DFT results

Within r2SCAN meta-GGA, a (0001) slab of Ba2Hf2Ta13O32 in R-3, no. 148 is found to have a workfunction of 4.32 eV.
Mg3Ir5B2 in Pbam was studied in r2SCAN meta-GGA, where its weighted surface energy of the Wulff shape equals 1.99 J m⁻², its percentage area of the main crystallographic form in the equilibrium habit equals 26.1 %, its equilibrium morphology flatness equals 1, its elongation of the equilibrium crystal habit equals 1.19, its Wulff crystal sphericity equals 0.95 and its formation energy of a 5-nanometer particle equals -0.276 eV atom⁻¹.
Ga2SiS in P-4m2, no. 115 was studied in r2SCAN meta-GGA, where its E_b (hydrogenic donor) equals 16.2 meV, its hydrogenic donor radius equals 31.8 Å and its static dielectric constant for point-charge screening equals 14.0.
A (0001) slab of Y3GaN2 in P6_3/mmc, no. 194 was studied in r2SCAN meta-GGA, where its surface formation energy equals 1.60 J m⁻².
Tl3ErSe3 in P2_1/m, no. 11 was studied in HSE06 hybrid DFT (remark: 4f levels left out), where its theoretical VBM–CBM gap equals 1.37 eV.
ZrSnO4 in P2/c, no. 13 was studied in r²SCAN0, where its magnetic moment equals 0.00 μB per atom.
Hf2Ti3Ge4 in Pnma was studied in r2SCAN meta-GGA, where its G equals 95 GPa and its tensile modulus equals 235 GPa.
NaTiO(AsO4) in P2_1/c, no. 14 was studied in HSE06 hybrid DFT, where its theoretical minimum direct band gap equals 4.79 eV.
Within r²SCAN+U, a (010) slab of FeAs3O9 in Cc, no. 9 is found to have a surface formation energy of 1.22 J m⁻².
A (001) slab of MgZrBi in P4/nmm, no. 129 was studied in DFT (PBEsol), where its workfunction equals 3.81 eV.
Nb5Si2As in I4/mcm was studied in r2SCAN meta-GGA, where its theoretical VBM–CBM gap equals 0.00 eV.
CsLi2P in Pmmn, no. 59 was studied in QSGW with the vertex, where its E_g (QSGW with vertex corrections) equals 2.11 eV and its vertex-corrected QSGW direct band gap equals 2.11 eV.
Within r²SCAN+rVV10, a (101) slab of TiZnAl2 in P4/mmm, no. 123 is found to have a surface formation energy of 2.07 J m⁻².
Within the study of doping limits (r²SCAN+rVV10, against HSE06's band edges), Ca4ZnO5 in I4, no. 79 is found to have an n-type Fermi-level limit below E_C of 1.28 eV and a p-type doping limit relative to the valence band maximum of 0.58 eV.
A (530) slab of BaCu2Zn3 in Cmcm, no. 63 was studied in r²SCAN+rVV10 (remark: perhaps lowered by a distortion), where its surface formation energy equals 1.02 J m⁻².
Within r2SCAN meta-GGA, a (110) slab of Y8Ni8RuBi7 in F-43m, no. 216 is found to have a surface formation energy of 1.09 J m⁻².
Within the study of a molecule's splitting in DFT (r²SCAN, on a path from the gas that only a learned potential relaxed), the (010) surface of Sc2Co5B4 in Fmmm (remark: on (010)) is found to have a dissociative adsorption barrier of gas-phase H2 (r2SCAN) of 0 eV.
Within HSE06 without dispersion (on r²SCAN+U+rVV10's structures), NiS2O6F2 in P-3, no. 147 (scheme: MBD-FI, parts: layers) is found to have a HSE06 interlayer binding energy without van der Waals correction of -4.0 meV/Å².
Within r2SCAN meta-GGA, YTe2 in C2/m, no. 12 is found to have a volume per atom of 33.8 Å3/atom.
An interstitial S atom in Ca2MgO3 in P-3m1, no. 164 was studied in the study of a defect (r²SCAN, against HSE06's band edges), where its defect formation energy E_f (E_F at midgap, most favorable chemical potentials) equals 4.85 eV and its interstitial formation energy at mid-gap (elemental reference) equals 4.01 eV.
Zn2GeSe4 in I-42m, no. 121 was studied in r²SCAN+rVV10, where its density equals 5.13 g/cm3, its energy relative to the most stable decomposition products equals 2 meV per atom and its cohesion energy equals 3.19 eV atom⁻¹.
Within HSE06 hybrid DFT, anhydrous zinc sulfate (ZnSO4) in I-4, no. 82 is found to have a theoretical VBM–CBM gap of 6.66 eV.
A (102) slab of Sc2Pt in Pnma, no. 62 was studied in r2SCAN meta-GGA, where its workfunction equals 3.02 eV.
The (30-1) surface of Ag2Ga2Se3S in C2 was studied in r²SCAN+rVV10, where its surface formation energy equals 0.55 J m⁻².